Simulation summary

[r2SCAN+rVV10] α-cristobalite SiO2(101) with 4.9 single silanols per nm², O atom (in C5HCuF6O2; bonded to C and Cu; one of 2 alike) of the adsorbed product of the step O-H* + Cu(hfac)2 → O-Cu(hfac)* + Hhfac, coverage 0.61 per nm² (remark: the product may have lower forms): oxygen–carbon bond length = 1.26 Å, oxygen–copper bond length = 1.87 Å, z − z(top heavy atom of the adsorbate-free surface) = 2.4 Å
[r2SCAN+rVV10] bare monoclinic HfO2(001), O atom (bonded to C; 3.0 Å above the adsorbate-free surface's top heavy atom; one of 3 alike) of intact adsorbed Mo(CO)6, coverage 0.95 per nm² (remark: the surface is metastable, as it has a lower form; a bond of the surface opens): oxygen–carbon bond length = 1.14 Å